First-principles data

Crystal; Symmetry; Method; Result
ZrBaTe3; Pnma; r2SCAN+rVV10; "bulk over shear modulus 1.80; longitudinal sound speed 3.32 km/s; transverse sound speed 1.88 km/s; mean sound speed 2.09 km/s; Debye temperature 193 K; minimum lattice thermal conductivity 0.38 W/(m K)"
UNa7S6; R3; r²SCAN; volume 24.0 Å³/atom